Simulation summary

Q: What does r2SCAN+rVV10 give for one Ar atom in amorphous-phase La2Si2O7 (at one cell's bottleneck, in a ring of 2 La, 4 Si and 6 O atoms, centred 1.58 Å from the nearest atom of the undisturbed glass, closest contact Ar to Si 2.64 Å) (remark: not checked against measurements; a learned potential made the glass; bonds of the glass change; one of the path's saddles is unconfirmed, so the barrier may be too low)?
A: The permeation barrier (highest point on the lowest-barrier path through the glass, relative to the free gas) is 3.16 eV, the diffusion barrier (highest point on the lowest-barrier path through the glass, relative to the lowest-energy site) is 3.03 eV and the zero-point contribution to the permeation barrier is 0.03 eV.

Task: estimate the r2SCAN+rVV10 result for one N2 molecule in amorphous-phase ZrSiO4 (at one cell's bottleneck, in a ring of 5 Zr, 4 Si and 9 O atoms, centred 1.87 Å from the nearest atom of the undisturbed glass, closest contact N to O 2.45 Å) (remark: not checked against measurements; a learned potential made the glass; bonds of the glass change).
Answer: permeation barrier (highest point on the lowest-barrier path through the glass, relative to the free gas) 1.29 eV, diffusion barrier (highest point on the lowest-barrier path through the glass, relative to the lowest-energy site) 1.07 eV and zero-point contribution to the permeation barrier 0.05 eV

Task: estimate the r2SCAN+rVV10 result for one triplet O2 molecule in amorphous HfAl2O5 (at one cell's bottleneck, centred 1.74 Å from the nearest atom of the undisturbed glass, closest contact O to Al 1.92 Å) (remark: not checked against measurements; a learned potential made the glass; bonds of the glass change; the search can miss sites where the gas takes an electron or reacts; for the intact gas, which may also react with the glass; what the saddle joins is unconfirmed; the gas is partly an ion, which semilocal DFT favours; some of the gas's spin passes to the glass; one of the path's saddles is unconfirmed, so the barrier may be too low; a lower path may be missing; the top is approximate, as no saddle converged).
Answer: permeation barrier (highest point on the lowest-barrier path through the glass, relative to the free gas) 4.23 eV, diffusion barrier (highest point on the lowest-barrier path through the glass, relative to the lowest-energy site) 4.05 eV and zero-point contribution to the permeation barrier 0.08 eV

Q: What does r2SCAN on r2SCAN+rVV10 geometries give for one triplet O2 molecule in amorphous-phase TiSi2O6 (at one cell's bottleneck, in a ring of 3 Ti, 4 Si and 7 O atoms, centred 2.33 Å from the nearest atom of the undisturbed glass, closest contact O to O 2.46 Å) (remark: not checked against measurements; a learned potential made the glass; the search can miss sites where the gas takes an electron or reacts)?
A: The permeation barrier (highest point on the lowest-barrier path through the glass, relative to the free gas) is 1.02 eV and the diffusion barrier (highest point on the lowest-barrier path through the glass, relative to the lowest-energy site) is 1.01 eV.

Task: estimate the rev-vdW-DF2 on r2SCAN+rVV10 geometries result for one CH4 molecule in amorphous-phase As2Se3 (at one cell's bottleneck, centred 2.43 Å from the nearest atom of the undisturbed glass, closest contact H to Se 2.44 Å) (remark: not checked against measurements; a learned potential made the glass; a lower path may be missing).
Answer: permeation barrier (highest point on the lowest-barrier path through the glass, relative to the free gas) 0.76 eV and diffusion barrier (highest point on the lowest-barrier path through the glass, relative to the lowest-energy site) 0.92 eV

Task: estimate the rev-vdW-DF2 on r2SCAN+rVV10 geometries result for one H2O molecule in amorphous-phase Y2Si2O7 (at one cell's bottleneck, centred 1.05 Å from the nearest atom of the undisturbed glass, closest contact H to O 1.55 Å) (remark: not checked against measurements; a learned potential made the glass; bonds of the glass change; for the intact gas, which may also react with the glass; what the saddle joins is unconfirmed; the barrier is only a lower bound for its path; a lower path may be missing).
Answer: permeation barrier (highest point on the lowest-barrier path through the glass, relative to the free gas) 1.36 eV and diffusion barrier (highest point on the lowest-barrier path through the glass, relative to the lowest-energy site) 2.28 eV

Task: estimate the rev-vdW-DF2 on r2SCAN+rVV10 geometries result for one triplet O2 molecule in amorphous GeO2 (at one cell's bottleneck, in a ring of 8 Ge and 8 O atoms, centred 1.44 Å from the nearest atom of the undisturbed glass, closest contact O to O 2.57 Å) (remark: not checked against measurements; a learned potential made the glass; bonds of the glass change; the search can miss sites where the gas takes an electron or reacts; the barrier is only a lower bound for its path).
Answer: permeation barrier (highest point on the lowest-barrier path through the glass, relative to the free gas) 1.23 eV and diffusion barrier (highest point on the lowest-barrier path through the glass, relative to the lowest-energy site) 1.50 eV

Task: estimate the r2SCAN on r2SCAN+rVV10 geometries result for one triplet O2 molecule in amorphous-phase Ga2O3 (at one cell's bottleneck, centred 1.44 Å from the nearest atom of the undisturbed glass, closest contact O to Ga 2.16 Å) (remark: not checked against measurements; a learned potential made the glass; bonds of the glass change; the search can miss sites where the gas takes an electron or reacts; the gas only turns or shifts at the saddle; the gas is partly an ion, which semilocal DFT favours; some of the gas's spin passes to the glass; the barrier is only a lower bound for its path; a lower path may be missing).
Answer: permeation barrier (highest point on the lowest-barrier path through the glass, relative to the free gas) 3.84 eV and diffusion barrier (highest point on the lowest-barrier path through the glass, relative to the lowest-energy site) 3.56 eV

Task: estimate the PBE0-D3(BJ) on r2SCAN+rVV10 geometries result for one Kr atom in amorphous-phase Nb2O5 (remark: not checked against measurements; a learned potential made the glass; in some cells one of the path's saddles is unconfirmed, so the barrier may be too low, or the gas only turns or shifts at the saddle).
Answer: median of E_TS − E_gas for permeation over 5 cells (TS: highest point of the easiest path through the glass, gas: free-gas reference state) 3.08 eV and activation energy for diffusion, from the most stable site to the top of the easiest path through the glass (median of 5 cells) 2.56 eV

Task: estimate the PBE0-D3(BJ) on r2SCAN+rVV10 geometries result for one NO molecule in amorphous SiOCN containing 11 atomic percent hydrogen (modeled as Si40O40N18C10H14) (at one cell's bottleneck, in a ring of 8 Si, 2 C, 1 N and 5 O atoms, centred 1.96 Å from the nearest atom of the undisturbed glass, closest contact N to H 2.33 Å) (remark: not checked against measurements; the glass is a bond-switching model; the search can miss sites where the gas takes an electron or reacts).
Answer: permeation barrier (highest point on the lowest-barrier path through the glass, relative to the free gas) 0.82 eV and diffusion barrier (highest point on the lowest-barrier path through the glass, relative to the lowest-energy site) 1.16 eV